Simulation summary

HSE06-D3(BJ)//r²SCAN+rVV10 with a ωB97M-V cluster correction gives the etch step (*O)2SiF2 + H(g) → (*O)SiHF2 + *O• (H• breaking the Si-O back bond, from the Si side) on amorphous SiO2 slab carrying 4.1 F atoms per nm² of surface (at a site with one Si that starts bonded to F at 1.56, F at 1.58, O at 1.60 and O at 1.61 Å, whose 1.60 Å bond breaks, 1.45 nm² cell) (remark: not checked against measurements; one patch of a glass that a learned potential made; one site of one small amorphous model; the surface is metastable, as it has a lower form) an initial-state adsorption energy Ead (negative for binding) of -0.03 eV. HSE06-D3(BJ)//r²SCAN+rVV10 predicts that the reaction GeH3SiH3(g) → GeH3* + SiH3* (dissociative adsorption) at neighbouring atoms of two dimers in one row (bare Si and bare Si) on Si(001)-(2×1):H surface, apart from the reacting sites (2.36 nm² cell) (remark: not checked against measurements) has a pre-reaction adsorption energy, negative when bound of -0.63 eV and an energy change from the separated reactants to the product, at the best site located of -2.99 eV. HSE06-D3(BJ)//r²SCAN+rVV10 with a ωB97M-V cluster correction gives the reaction O-H* + TiCl4 → O-TiCl3* + HCl (first ligand exchange) on 2×1-reconstructed Ge(100) with OH and H sharing each dimer and no alternation of the OH side along the row (1.28 nm² cell) (remark: not checked against measurements) a pre-reaction adsorption energy, negative when bound of -1.33 eV, an energy of the separated products relative to the separated reactants of -0.77 eV, a product-complex energy relative to the separated reactants (products adsorbed, not yet desorbed) of -1.02 eV and a desorption energy of the volatile product of 0.25 eV. HSE06-D3(BJ)//r²SCAN+rVV10 predicts that the etch step ClF3(g) → ClF2 (near the surface, with no covalent bond to it) + F (on 3 Mo), where the ClF2 is held as an anion (ClF3 breaking its Cl-F bond) on monolayer MoS2, with one top S in 16 missing (1.40 nm² cell) (remark: not checked against measurements) has an initial-state adsorption energy Ead (negative for binding) of -0.32 eV and a reaction energy ΔEr (product relative to isolated reactants) of -3.82 eV.